Computed values

1. rhombohedral CdMnSe2 (R3m): PW91 E_form -0.47 eV/atom
2. orthorhombic HfO9Pb3Ti2 (Cmmm): SCAN (remark: doubtful: it includes the strain energy of another functional's geometry) E_form -2.66 eV/atom
3. Ta2MoN3 (P-6): PET-OMat-S (machine-learned potential) E_form -0.84 eV/atom
4. orthorhombic Al3B8Mg (Pmmm): DFT (PBEsol) E_form -0.12 eV/atom
5. monoclinic Al2As2PSb (Cm): PET-OMat-S (machine-learned potential) E_form -0.19 eV/atom
6. orthorhombic Al2GaInSb4 (Pmm2): DFT (PBE) (remark: doubtful: it includes the strain energy of another functional's geometry) E_form -0.15 eV/atom
7. monoclinic Si8TaTi3 (Cm): DFT-LDA (remark: doubtful: it includes the strain energy of another functional's geometry) E_form -0.59 eV/atom
8. CsLiTa2O6 (Fm-3m): DFT (PBE) (remark: doubtful: it includes the strain energy of another functional's geometry) E_form -2.44 eV/atom